First-principles data

Calculations on V_Si + 2 H near the SiO2/Si(001) interface (model 2) (2.7 Å from interface 1 on the Si side) with HISS (remark: one site in one model; includes a wider rearrangement of the stack; not checked against measurements) yield a passivation reaction energy (negative if exothermic) exchanging atoms with H2 molecules (Fermi level at mid-gap of Si) of -1.80 eV.
With HISS, we obtain for N_O + H near the interface of amorphous SiO2 on amorphous InGaZnO4 (within non-crystalline InGaZnO4, 6.5 Å from interface no. 1) (remark: one site in one model; includes a wider rearrangement of the stack; an unsure charge correction; the passivant doesn't stay bonded at the defect; not checked against measurements) a passivation reaction energy (negative if exothermic) exchanging atoms with H2 molecules (Fermi level at mid-gap of amorphous InGaZnO4) of -2.38 eV.
With HISS, we obtain for an O vacancy with 2 H atoms added near the interface between orthorhombic Hf0.5Zr0.5O2(100) and amorphous SiO2 (within non-crystalline SiO2, 5.7 Å from interface no. 1) (remark: one site in one model; includes a wider rearrangement of the stack; not checked against measurements) a passivation reaction energy (negative if exothermic) exchanging atoms with H2 molecules (Fermi level at mid-gap of orthorhombic Hf0.5Zr0.5O2) of -2.16 eV.
Calculations on a Ge dangling bond (backed by three O) with added H near the interface of GeO2 on Ge(001) (3.6 Å into the amorphous GeO2 from interface 2) with hybrid DFT (HSE06) (remark: one site in one model; a nearby site is lower; a lower state of another sort isn't counted; a lower structure may be missing; not checked against measurements) yield a passivation reaction energy (negative if exothermic) exchanging atoms with H2 molecules (Fermi level at mid-gap of Ge) of -1.28 eV.
With DFT (r2SCAN), we obtain for P_Si with additional H near the interface of HfO2/SiO2 on strained Si0.75Ge0.25(001) (strained to Si) (depth 7.3 Å in Si0.75Ge0.25 from interface 1, upper Si0.75Ge0.25(001)/SiO2 interface) (remark: one site in one model; the passivant doesn't stay bonded at the defect; its depth differs with its charge; not checked against measurements) a passivation reaction energy (negative if exothermic) exchanging atoms with H2 molecules (Fermi level at mid-gap of Si0.75Ge0.25) of 1.08 eV.
Calculations on an O vacancy with added 2 H near the interface of SiO2 on the polar faces of 4H-SiC (0.7 Å from interface 2 on the amorphous SiO2 side, C-face (000-1) 4H-SiC/SiO2 interface) with hybrid DFT (HSE06) (remark: one site in one model; not checked against measurements) yield a passivation reaction energy (negative if exothermic) exchanging atoms with H2 molecules (Fermi level at mid-gap of 4H-SiC) of -1.94 eV.
Calculations on C on Ga's site with added H near the interface of Al2O3 on GaN(0001) (1.3 Å deep in GaN, interface 1, Ga-face (0001) GaN/Al2O3) with DFT (r2SCAN) (remark: one site in one model; the passivant doesn't stay bonded at the defect; its depth differs with its charge; not checked against measurements) yield a passivation reaction energy (negative if exothermic) exchanging atoms with H2 molecules (Fermi level at mid-gap of GaN) of -0.78 eV.
Calculations on N_O + H near the interface of amorphous Al2O3 on amorphous InGa3Zn2O8 (within non-crystalline InGa3Zn2O8, 0.2 Å from interface no. 1) with HISS (remark: one site in one model; includes a wider rearrangement of the stack; an unsure charge correction; the passivant doesn't stay bonded at the defect; its depth differs with its charge; not checked against measurements) yield a passivation reaction energy (negative if exothermic) exchanging atoms with H2 molecules (Fermi level at mid-gap of amorphous InGa3Zn2O8) of -2.49 eV.